compound & system & method & remark & core-level Si 2p3/2 binding-energy shift (relative to Si bonded to 3 C and Se in gaseous Se(SiMe3)2) [eV] & final-state (screening) part of the Si 2p3/2 shift (relative to Si bonded to 3 C and Se in gaseous Se(SiMe3)2) [eV] \\
\hline
hydroxylated α-cristobalite SiO2(101) (single silanols, 4.9 OH/nm²) & Si atom (in C5H14OSbSeSi; bonded to 3 C and Se) of the adsorbed product of the step O-Sb(OEt)2* + Se(SiMe3)2 → O-Sb(OEt)(Se(SiMe3))* + SiMe3(OEt) (earlier: Sb(OEt)3 binds at O-H and loses OEt as EtOH), coverage 0.61 per nm² & r2SCAN ΔSCF on r2SCAN+rVV10 geometries & not checked against measurements; the product may have lower forms; less sure, as electrons probably drifted into a level that the hole pulls down & 0.02 & -0.53 \\